crystal  symmetry  functional  remark  mixing energy relative to Tl3NSe3 and Tl3NS3 in the R3m structure [meV per atom]
Tl3NSe2S  #8  hybrid DFT (HSE06)  doubtful: it includes the strain energy of another functional's geometry  -0.485